r²SCAN with hybrid band edges predicts that amorphous Nb0.9Si0.1O2.45 on 4H-SiC (remark: a learned potential made the glass) has a hole injection barrier of 2.51 eV.
DFT-r2SCAN predicts that La2Sn2O7 (space group P21/c) has a net spin moment of 0.00 μ_B/atom.
r²SCAN+rVV10 predicts that the cubic Rb2O(100)/cubic Si(100) interface, coincidence cell 4 has an ideal work of separation of 0.619 J/m^2, a minimum atom–atom distance between film and substrate of 3.43 Å and an interfacial dipole of -3.12 eV.
r²SCAN+rVV10 gives C2/m In2Si2O7(110) on R-3m NaErS2(0001) an ideal work of separation of 0.667 J/m^2, a minimum atom–atom distance between film and substrate of 2.12 Å and an interfacial dipole of 2.88 eV.